Simulation summary

Q: What does GGA-PBEsol give for Al2NP [#31] (+1.5% (001) biaxial strain)?
A: The E(ε) − E(0) is 5.612 meV atom⁻¹ and the average of the two in-plane principal stresses (tension taken as positive) is 4.053 GPa.

Q: What does PBEsol+D3(BJ) give for GeSbTe3 [R-3]?
A: The volume is 30 Å3/atom.